- Pb₅Sn₂Te₇ (Immm), Immm ordering, 43% unlike pairs: r2SCAN meta-GGA theoretical density 7.518 g/cm3, ⟨dNN⟩ 3.229 Å, cell length a 4.589 Å, lattice parameter b 6.490 Å, lattice parameter c 32.13 Å
- V₈Cd (I4/mmm): PET-MAD-S 1.6 (machine-learned potential) volume 14.3 Å^3/atom
- In2Bi3Sb (P-6m2), -4.5% uniaxial strain along [0001]: r2SCAN meta-GGA (remark: doubtful: the k-mesh, or the interpolation on it, may be too coarse) DOS within ~0.2 eV of EF 0.456 states/eV per atom, ΔE vs. the undeformed cell 19.20 meV/atom, uniaxial normal stress (compression negative) -5.415 GPa
- NaNbWO₆ (P4̄2₁m), biaxial ε∥ = +0.5%, (001) plane: DFT (PBEsol) volume 12.5 Å^3/atom
- Cu₄InSn₂Sb (Pmm2): DFT (PBEsol) volume 17.8 Å^3/atom
- FeGe2F6 (P-1), -3% biaxial strain in the (001) plane: r2SCAN+rVV10 magnetization M 0.44 μB/atom
- Al₃BN₃P (Cm): HSE06 hybrid DFT computed band gap 0.69 eV
- Ba₃Ag₂P₄ (C2/m): HSE06 hybrid DFT ΔHf -0.78 eV atom⁻¹